DFT results

a-In-Ga-O (In:Ga = 3:1) containing an F_i defect, -1 charge state, F as fluoride coordinated to two In atoms at 2.07 and 2.08 Å by DFT-r2SCAN (remark: a learned potential made the glass) → ω_max of the defect (harmonic, host fixed) 482 cm^-1, net charge on that F (Bader partitioning) -0.78 e